DFT results

With DFT (r2SCAN), we obtain for Sc4NiPt2 in R-3m a wavelength (dip in reflectance) of 460 nm and a reflectance (dip in reflectance) of 33 %.
With DFT (r2SCAN), we obtain for Sc4SnC2Te in #187 a wavelength (dip in reflectance) of 730 nm and a reflectance (dip in reflectance) of 47 %.
With DFT (r2SCAN), we obtain for NiPdSb in P4/nmm a wavelength (dip in reflectance) of 470 nm and a reflectance (dip in reflectance) of 40 %.
With r2SCAN+rVV10, we obtain for ScTe3 in #63 a wavelength (dip in reflectance) of 400 nm and a reflectance (dip in reflectance) of 47 %.
With DFT (r2SCAN), we obtain for Nb4NiSi in #124 a wavelength (dip in reflectance) of 400 nm and a reflectance (dip in reflectance) of 52 %.
Calculations on Mg3TiPd2 in Fd-3m with DFT (r2SCAN) yield a wavelength (dip in reflectance) of 610 nm and a reflectance (dip in reflectance) of 58 %.
With DFT (r2SCAN), we obtain for Mg3RuPd2Sn3 in P-62m a wavelength (dip in reflectance) of 580 nm and a reflectance (dip in reflectance) of 44 %.
With DFT (r2SCAN), we obtain for La2CuZn in #225 a wavelength (dip in reflectance) of 660 nm and a reflectance (dip in reflectance) of 54 %.
With DFT (r2SCAN), we obtain for ScVRu2 in #225 a wavelength (dip in reflectance) of 520 nm and a reflectance (dip in reflectance) of 56 %.
Calculations on Ca3YS4 in #65 with DFT (r2SCAN) yield a wavelength (dip in reflectance) of 670 nm and a reflectance (dip in reflectance) of 2 %.
Calculations on LaPtAlN in #129 with DFT (r2SCAN) yield a wavelength (dip in reflectance) of 570 nm and a reflectance (dip in reflectance) of 23 %.
Calculations on Y3Ge2S in Immm with DFT (r2SCAN) yield a wavelength (dip in reflectance) of 450 nm and a reflectance (dip in reflectance) of 30 %.
Calculations on Sr2AlSi in #38 with DFT (r2SCAN) yield a wavelength (dip in reflectance) of 540 nm and a reflectance (dip in reflectance) of 35 %.
With DFT (r2SCAN), we obtain for MgCu4Sb2 in #136 a wavelength (dip in reflectance) of 440 nm and a reflectance (dip in reflectance) of 51 %.
Calculations on LaPd7 in #225 with DFT (r2SCAN) yield a wavelength (dip in reflectance) of 440 nm and a reflectance (dip in reflectance) of 40 %.
With DFT (r2SCAN), we obtain for Mn2NiRhN in P4/mmm a wavelength (dip in reflectance) of 440 nm and a reflectance (dip in reflectance) of 49 %.